Simulation summary

Calculations on a Cu2V(110) slab in I4/mmm (8.8 Å thin film) with HSE yield a vacuum work function of 4.13 eV.
With HSE, we obtain for a Ni5Pt2(100) slab in C2/m (4.0 Å thin film) a vacuum work function of 4.72 eV.
Calculations on a Sb atom occupying a Se lattice site (Sb_Se) (next to 1 Mo and 2 Ti) in a sheet of MoZrTi2Se8 (substitution level 1/16) with GGA-PBEsol (remark: doubtful) yield a vacuum work function of 5.26 eV.
With BLYP, we obtain for an Ag4Mg2Sr(100) slab in I4/mmm (7.2 Å thin film) a vacuum work function of 3.67 eV.
Calculations on a (010) slab of Ni5Mg (slab thickness of about 11 Å) with r²SCAN (remark: doubtful) yield a vacuum work function of 4.66 eV.
Calculations on a (100) slab of Au2Zr (ca. 7 Å thick, outermost gold exchanged for copper) with HSE (remark: doubtful) yield a vacuum work function of 3.60 eV.
With GGA-PBEsol, we obtain for a Bi4PdRh(101) slab in P4/mmm (3.9 Å thin film) a vacuum work function of 4.27 eV.
With r²SCAN, we obtain for a rhodium diantimonide(001) slab in P21/c (12.0 Å thin film) a vacuum work function of 4.61 eV.